Calculated properties

We ran HSE on the (001) face of HfO<sub>5</sub>Y<sub>2</sub> in Cmcm (outermost layer Y, subsurface O, from the bulk band edges) and found that its electron affinity is -0.57 eV. We ran r2SCAN with HSE06 band edges on Ta<sub>Y</sub> in Sr<sub>2</sub>YTaO<sub>6</sub> (strontium yttrium tantalate) in P2<sub>1</sub>/c (remark: further charges may be stable) and found that its transition level above valence band (+2/+1) is 4.50 eV and its transition level below conduction band (+2/+1) is 0.98 eV. We ran r2SCAN+U on a substitutionally disordered alloy of Mg<sub>0.125</sub>Zn<sub>0.875</sub>V<sub>2</sub>O<sub>4</sub> in I4<sub>1</sub>/a and found that its mixing energy is -0.2 meV/atom, its interaction parameter is -0.015 eV per shared site, its net spin moment is 0.00 μB/atom, its density is 5.04 g/cm³ and its volume above Vegard's law is 0.0 %. We ran HSE on the (100) face of half-Heusler BiNiTm (outermost layer half a plane of Ni, subsurface TmBi, from the bulk band edges) (remark: 4f levels left out) and found that its ionization energy is 3.60 eV.